Calculated properties

CF3OH···SH(CH3) complex by B3LYP-D3(BJ) -> stretch of the donor's bond 2.23 pm
CF3NH2···NH2(OCH3) by B3LYP-D3(BJ) -> stretch of the donor's bond 0.917 pm